We ran r2SCAN+rVV10 on the reaction Cl* + MoOCl4 → MoOCl5* (bound by one of its O in the place of that Cl) on chlorinated monoclinic HfO2(-111), with 2.3 terminal Cl and 6.9 bridging Cl per nm² (1.31 nm² cell) (remark: includes the strain of a crowded layer) and found that its partial charge of the reacting Hf atom at the transition state from Bader analysis is 2.69 e, its partial charge of the reacting Cl atom at the transition state from Bader analysis is -0.63 e, its partial charge of the reacting Mo atom at the transition state from Bader analysis is 2.40 e and its partial charge of the reacting O atom at the transition state from Bader analysis is -0.82 e.
When the reaction HfCp(NMe2)3 → Hf(C5H5)(NMe2)2* + NMe2* (HfCp(NMe2)3 = (cyclopentadienyl)tris(dimethylamido)hafnium) at a full inhibitor layer of butyl(dimethylamino)dimethylsilane (bound by SiMe2(nBu)(NMe2) → SiC8H20N* + ½ H2; 1.3 per nm²), less one molecule per cell, on bare Cu(111) (1.48 nm² cell) is calculated with r2SCAN+rVV10 (remark: the inhibitors move aside, over an unknown barrier), the partial charge of the reacting Hf atom at the transition state from Bader analysis is 2.20 e and the partial charge of the reacting N atom at the transition state from Bader analysis is -1.10 e.
We ran r2SCAN+rVV10 on the reaction O-H* + HfCl4 → O-HfCl3* + HCl at a full inhibitor layer of trimethoxy(phenyl)silane (bound by SiPh(OMe)3 + H* → SiC8H11O2* + CH4O; 2.1 per nm²) on amorphous SiO2 with 4.1 OH/nm² (1.45 nm² cell) (remark: one patch of a glass that a learned potential made; the slab has a lower form) and found that its partial charge of the reacting Hf atom at the transition state from Bader analysis is 2.56 e and its partial charge of the reacting Cl atom at the transition state from Bader analysis is -0.51 e.
When the reaction HfCl4 → HfCl3* + Cl* at a full inhibitor layer of (dimethylamino)trimethylsilane (bound by SiMe3(NMe2) → SiC5H14N* + ½ H2; 1.9 per nm²), less one molecule per cell, on clean Ru(0001) (1.57 nm² cell) is calculated with r2SCAN+rVV10, the partial charge of the reacting Hf atom at the transition state from Bader analysis is 2.04 e and the partial charge of the reacting Cl atom at the transition state from Bader analysis is -0.58 e.
When the ligand transfer F* + AlCl(CH3)2 → CH3* + AlFCl(CH3), which hands CH3 to the added Hf atom (originally bonded to 6 F) on HfF4(100) plus one HfF4 unit (1.52 nm² cell) is calculated with r2SCAN+rVV10, the TS Bader partial charge on the reacting Hf atom is 2.77 e, the TS Bader partial charge on the reacting F atom is -0.86 e, the TS Bader partial charge on the reacting Al atom is 2.48 e and the TS Bader partial charge on the reacting C atom is -0.66 e.
When the reaction Hf(OiPr)4 → Hf(OiPr)3* + OiPr* (Hf(OiPr)4 = tetraisopropoxohafnium) at a full inhibitor layer of bis(dimethylamino)dimethylsilane (bound by SiMe2(NMe2)2 → SiC4H12N* + C2H6N*; 1.3 per nm²), less one molecule per cell, on clean W(110) (1.48 nm² cell) is calculated with r2SCAN+rVV10, the partial charge of the reacting Hf atom at the transition state from Bader analysis is 2.21 e and the partial charge of the reacting O atom at the transition state from Bader analysis is -1.20 e.
We ran r2SCAN+rVV10 on the reaction N-Hf(NH2)2(NMe2)* + NH3 → N-Hf(NH2)3* + HNMe2 (co-reactant's ligand exchange; following N-H* + Hf(NMe2)4 → N-Hf(NMe2)3* + HNMe2 and then N-Hf(NMe2)3* + NH3 → N-Hf(NH2)(NMe2)2* + HNMe2 and then N-Hf(NH2)(NMe2)2* + NH3 → N-Hf(NH2)2(NMe2)* + HNMe2; the grafted Hf is bonded to one N, one NH and one NH2 of the surface) on NH2/NH-terminated β-Si3N4(0001) (6.0 NH2 nm⁻², 6.0 NH nm⁻²) (1.50 nm² cell) and found that its QTAIM (Bader) charge of the reacting Hf atom at the transition state is 2.53 e and its QTAIM (Bader) charge of the reacting H atom at the transition state is 0.49 e.